With DFT (LDA), we obtain for the AcBbA BcCaB → AcBbA CaAbC sliding pathway of bilayer α-In2Se3 with its four-coordinate sides face to face (sites lettered from the bottom, anions in capitals) (remark: not checked against measurements; a layer's own planes slip at some shifts, so it may keep its form only by symmetry) a shear-type domain boundary energy (Frenkel-Kontorova) of 0.669 eV/nm, a tensile domain-wall energy per unit length in the FK model of 1.244 eV/nm and a tensile domain wall width (Frenkel-Kontorova model) of 6.15 nm. Calculations on an antiparallel HfS2 bilayer undergoing an interlayer translation from the AbC AcB to the AbC BaC registry (at +2% biaxial strain, sites lettered from the bottom, anions in capitals) with optB86b-vdW (remark: not checked against measurements; sensitive to the choice of valence shells) yield a shear-type domain boundary energy (Frenkel-Kontorova) of 0.649 eV/nm, a tensile domain-wall energy per unit length in the FK model of 0.989 eV/nm and a tensile domain wall width (Frenkel-Kontorova model) of 7.11 nm.